Simulation summary

r2SCAN+rVV10 predicts that the band of the N-C stretch of CH2 bonded to C and N (mixed with the rock of CH3 bonded to C; C-C stretch of CH3 bonded to C; the lower in wavenumber of 2 such; one mode per cell) at the reacting site before the step (O)2Hf(NEtMe)2* + H2O → (O)2Hf(NEtMe)(OH)* + HNEtMe (earlier: Hf(NEtMe)4 binds at O-H and loses NEtMe as HNEtMe, then the grafted group loses NEtMe as HNEtMe to another O-H) on amorphous SiO2 with 4.1 OH per nm² (1.5 nm² cell) (remark: such values missed their lab check in r2SCAN+rVV10; one small patch, and a learned potential made the glass) has a harmonic wavenumber of 890 cm-1 and a harmonic wavenumber with D in place of H of 721 cm-1.